Ag substituting for Cd in greenockite (CdS) was studied in r2SCAN+rVV10, where its distance from the Ag atom to its nearest neighbour, S (charge 0) equals 2.46 Å and its displacement of the Ag atom from the lattice site (charge 0) equals 0.02 Å.

Ag on W's site in 2H-WS2 [P63/mmc] was studied in r2SCAN+rVV10 (remark: this charge state isn't settled), where its distance from the Ag atom to its nearest neighbour, S (charge +1) equals 2.39 Å and its displacement of the Ag atom from the lattice site (charge +1) equals 0.36 Å.

Within DD-RSH-CAM, an Ag interstitial defect in 2H-MoS2 [P6_3/mmc, no. 194] is found to have a distance from the Ag atom to its nearest neighbour, S (charge +1) of 2.54 Å and a distance from the Ag atom to its nearest neighbour, S (charge 0) of 2.54 Å.